1. solid Ge3NH9 (SMILES [GeH3][N]([GeH3])[GeH3]), molecular crystal, space group P-1, 2 formula units per primitive cell, hypothetical packing copied from the Si analogue: rev-vdW-DF2 (remark: this method missed its lab check on differences between like compounds) change in zero-point energy on sublimation -2.6 kJ/mol